DFT results

Within r2SCAN on HSE06 geometries, a carbon–carbon defect pair (C_Si–C_i) in diamond cubic Si (charge -1, spin 1/2, about C2v symmetry, nucleus: Si with 4 Si at 2.35 to 2.36 Å, 9.24 Å from the atom with the most spin, mean of 4 alike) (remark: rough, as it's sensitive to the k-mesh; the isotropic part lacks core polarization) is found to have an isotropic ²⁹Si hyperfine parameter A_iso of -4.94 MHz and a ²⁹Si dipolar hyperfine coupling T (A∥ = a_iso + 2T) of -0.16 MHz.